[PBEsol] zircon-type lutetium vanadate in I41/amd, tetragonal, +0.8% biaxial strain in the (001) plane: lowest ω_opt(Γ) (< 0 if imaginary) = 103.3 cm-1
[r2SCAN] Ba2Al in I4/mmm, tetragonal: lowest ω_opt(Γ) (< 0 if imaginary) = 61.15 cm-1
[r2SCAN] MgIrZn2 in P4/mmm, tetragonal: lowest ω_opt(Γ) (< 0 if imaginary) = 126.8 cm-1
[r2SCAN+D3(BJ)-ATM] aluminium tetraoxycarbide in Cmc21, orthorhombic, -2% uniaxial strain along [010]: lowest ω_opt(Γ) (< 0 if imaginary) = 160.3 cm-1, relative permittivity ε_r (electronic contribution, averaged over directions) = 3.155, long-wavelength index of refraction (isotropic average) = 1.776 [experimental value: unstrained Al4CO4 (orthorhombic): refractive index 1.985 (at 589 nm, least principal value)]
[HSE06+D3(BJ)] TiAs2O6Cl2 in P-3: lowest ω_opt(Γ) (< 0 if imaginary) = 74.76 cm-1
[r2SCAN+D3(BJ)] HfSnPtSe6 in Cm, monoclinic: lowest ω_opt(Γ) (< 0 if imaginary) = 39.63 cm-1
[HSE06] Zn6HgS6Se in R3m, rhombohedral: lowest ω_opt(Γ) (< 0 if imaginary) = 25.80 cm-1
[r2SCAN] cubic manganese hexafluorozirconate, -1% biaxial strain in the (001) plane: lowest ω_opt(Γ) (< 0 if imaginary) = -59.66 cm-1
[HSE12] Ag2In2SeS3 in C2, monoclinic: lowest ω_opt(Γ) (< 0 if imaginary) = 35.99 cm-1
[rVV10] Lu2PbI2 in R-3m, rhombohedral, -0.75% biaxial strain in the (0001) plane: lowest ω_opt(Γ) (< 0 if imaginary) = 54.01 cm-1
[PBEsol] Lu2ScInN4 in P4/mmm, tetragonal: lowest ω_opt(Γ) (< 0 if imaginary) = 109.1 cm-1
[HSE06] TaNbBi2O10 in Amm2, orthorhombic: lowest ω_opt(Γ) (< 0 if imaginary) = 38.04 cm-1
[rVV10] Zn3Ga3Te2SeI3 in P31m, trigonal, on the lattice of Hg3Ga3Te2SeI3: lowest ω_opt(Γ) (< 0 if imaginary) = 41.03 cm-1
[PBEsol] Cd2Mg2SSe3 in P3m1: lowest ω_opt(Γ) (< 0 if imaginary) = 30.90 cm-1
[MACE-MPA-0 (machine-learned potential)] RuPdNi2Si2 in P4mm, tetragonal: lowest ω_opt(Γ) (< 0 if imaginary) = 123.3 cm-1
[LDA] MgSnF6 in Fm-3m: lowest ω_opt(Γ) (< 0 if imaginary) = -61.54 cm-1
[PET-OMat-S (machine-learned potential)] Ba2CoGa in R3m, rhombohedral: lowest ω_opt(Γ) (< 0 if imaginary) = 42.06 cm-1
[r2SCAN] Cd6ZnS7 in R3m: lowest ω_opt(Γ) (< 0 if imaginary) = 22.85 cm-1, Tr(κ_L)/3 at 300 K = 7.668 W/mK, κ_lat ⊥ c at 300 K = 7.726 W/mK, κ_L,c(300 K) = 7.551 W/mK, direction-averaged lattice contribution to the thermal conductivity at 300 K with every element isotopically pure = 7.934 W/mK
[PBEsol] aluminum orthoniobate in Cmmm, orthorhombic: lowest ω_opt(Γ) (< 0 if imaginary) = -50.60 cm-1, relative permittivity ε_r (electronic contribution, averaged over directions) = 5.165, long-wavelength index of refraction (isotropic average) = 2.273
[r2SCAN+D4] Sr2OBrI in C2/m: lowest ω_opt(Γ) (< 0 if imaginary) = 35.75 cm-1, relative permittivity ε_r (electronic contribution, averaged over directions) = 3.109, long-wavelength index of refraction (isotropic average) = 1.763
[SevenNet-0+D3(BJ) (machine-learned potential)] In2BiSbS2 in Cm, monoclinic, -1% uniaxial strain along [010]: lowest ω_opt(Γ) (< 0 if imaginary) = 11.31 cm-1
[PBEsol] CuGaAl in P4/nmm, tetragonal: lowest ω_opt(Γ) (< 0 if imaginary) = 111.6 cm-1, phonon resistivity ρ_ph perpendicular to c at T = 300 K = 5.611 micro-ohm cm, phonon contribution to the c-axis resistivity at 300 K = 6.194 micro-ohm cm, electron-phonon mass enhancement parameter λ = 0.334, electron mean free path (EMFP) at 300 K = 16.97 nm
[r2SCAN+D3(BJ)] ZrTe2S6 in C2/m, -3% biaxial strain in the (001) plane, other dimensions held: lowest ω_opt(Γ) (< 0 if imaginary) = 15.11 cm-1
[PBEsol] CdSiN2 in R-3m, rhombohedral, on the lattice of CdCN2: lowest ω_opt(Γ) (< 0 if imaginary) = -97.08 cm-1
[PET-OMAD-S+D3(BJ) (machine-learned potential)] magnesium gallium selenide in R-3m, rhombohedral: lowest ω_opt(Γ) (< 0 if imaginary) = 37.05 cm-1
[vdW-DF-cx] CaZnSn in P4/nmm: lowest ω_opt(Γ) (< 0 if imaginary) = 57.83 cm-1
[PET-OMat-S (machine-learned potential)] TaIrRhZn in I-4m2, tetragonal, +0.75% uniaxial strain along [001]: lowest ω_opt(Γ) (< 0 if imaginary) = 120.3 cm-1
[r2SCAN] Mo2ZrN in Cmmm, orthorhombic: lowest ω_opt(Γ) (< 0 if imaginary) = 128.7 cm-1
[r2SCAN] AuIn in Pnma: lowest ω_opt(Γ) (< 0 if imaginary) = 42.49 cm-1
[SOGGA] zinc orthosilicate in P-3m1, trigonal: lowest ω_opt(Γ) (< 0 if imaginary) = 36.88 cm-1, relative permittivity ε_r (electronic contribution, averaged over directions) = 3.741, long-wavelength index of refraction (isotropic average) = 1.934, birefringence (n_e − n_o) = 0.043 [experimental value: Zn2SiO4 (willemite): refractive index 1.691 (natural mineral); Zn2SiO4 (β): size of the birefringence 0.009 (at 589 nm)]
[r2SCAN] NaTlCaS2 in C2/m, monoclinic: lowest ω_opt(Γ) (< 0 if imaginary) = 21.63 cm-1, relative permittivity ε_r (electronic contribution, averaged over directions) = 5.438, long-wavelength index of refraction (isotropic average) = 2.332
[LDA] SrYNO in P4/mmm, tetragonal: lowest ω_opt(Γ) (< 0 if imaginary) = -173.2 cm-1